Calculations on iridium dissolved at low concentration in Co8RhS8 (cobalt rhodium sulfide) (Fm-3m) with r²SCAN (remark: it replaces Rh) yield a heat of solution at saturation of 0.29 eV and a change of volume of -1.2 Å³ per solute atom.
Calculations on arsenic dissolved at low concentration in LaRh2Ge2 (lanthanum rhodium germanide) (I4/mmm) with r²SCAN (remark: it replaces Ge) yield a heat of solution at saturation of 0.62 eV and a change of volume of -0.7 Å³ per solute atom.
Calculations on aluminum dissolved at low concentration in ScHf4N5 (scandium hafnium nitride) (I4/m) with r²SCAN (remark: it replaces Hf) yield a heat of solution at saturation of 1.58 eV and a change of volume of -5.2 Å³ per solute atom.
Calculations on aluminum dissolved at low concentration in Ba2ZrRuO6 (barium zirconium ruthenium oxide) (Fm-3m) with r²SCAN (remark: it replaces Ru) yield a heat of solution at saturation of -0.07 eV and a change of volume of -5.4 Å³ per solute atom.
With r²SCAN, we obtain for the dilute point defect B_Si in TaSiAs (P4/nmm) a heat of solution at saturation of 1.10 eV and a change of volume of -8.1 Å³ per solute atom.
Calculations on phosphorus dissolved at low concentration in ZrPtSi (zirconium platinum silicide) (Pnma) with r²SCAN (remark: it replaces Si) yield a heat of solution at saturation of 0.28 eV and a change of volume of -1.2 Å³ per solute atom.
With r²SCAN, we obtain for a dilute W solute in L12 Cu3Al (Pm-3m) (remark: it replaces Cu) a heat of solution at saturation of 1.68 eV and a change of volume of 5.9 Å³ per solute atom.
Calculations on a dilute V solute in Ti5Si3 (P63/mcm) with r²SCAN (remark: it replaces Ti) yield a heat of solution at saturation of 0.03 eV, a change of volume of -4.4 Å³ per solute atom and a solute moment of 0.2 μB.
With r²SCAN, we obtain for the dilute point defect O_N in Nb4N5 (niobium nitride) (I4/m) a heat of solution at saturation of 1.05 eV and a change of volume of 1.1 Å³ per solute atom.
With r²SCAN, we obtain for aluminum dissolved at low concentration in SrNi2P2 (strontium nickel phosphide) (I4/mmm) (remark: it replaces Ni) a heat of solution at saturation of 0.88 eV and a change of volume of 3.3 Å³ per solute atom.
With r²SCAN, we obtain for arsenic dissolved at low concentration in TaRhGe (tantalum rhodium germanide) (Pnma) (remark: it replaces Ge) a heat of solution at saturation of 0.16 eV and a change of volume of -0.1 Å³ per solute atom.
Calculations on a dilute Se solute in HfPdSb (Pnma) with r²SCAN (remark: it replaces Sb) yield a heat of solution at saturation of 1.87 eV and a change of volume of -5.3 Å³ per solute atom.